Computed values

compound & symmetry & system & method & remark & result \\
\hline
F diffusion from a deeper to a shallower site at Si/Ti-terminated TiSi(210) & - & axes b < c < a, the most weakly bound atom of an adsorbed layer of 5.1 F atoms/nm² (5 per cell), with the others left on the surface, from its most stable site up to 2.15 Å deep to that on the surface & rev-vdW-DF2 & not checked against measurements & overall barrier (without zero-point energy) 0.37 eV; zero-point correction to the barrier -0.01 eV; rate prefactor (300 °C) 5.6e+12 s⁻¹ \\
amorphous Ti54Si36O10 & - & melt-quenched & r2SCAN on PBEsol geometries & a learned potential made the glass & rough share of the projected density of states at the Fermi level (on Ti) 94 %; rough share of the projected density of states at the Fermi level (on Si) 4 %; rough share of the projected density of states at the Fermi level (on O) 1 % \\
bare Al(111) & - & ordered monolayer of the phosphonic acid C12H24F3O3P (R-PO(OH)2 → RPO3H* + ½ H2, R = 12,12,12-trifluorododecyl) & r2SCAN+rVV10 on rev-vdW-DF2 geometries & this kind of calculation missed its lab check & packing density with the lowest energy per molecule (out of 3.63, 4.15 and 4.84) 3.63 molecules/nm² \\
cubic Y2O3 & Ia-3 & Hf on Y's site next to a vacancy of Y, charge -1, spin 1/2, on the Y site with 6 O at a mean 2.28 Å and the Y site with 6 O at a mean 2.28 Å, about C1 symmetry, nucleus: O with 3 Y at 2.28 to 2.40 Å, with the most spin & HSE06 & this charge is never the stable one & net p spin on the atom (in its PAW sphere) 0.686 electrons \\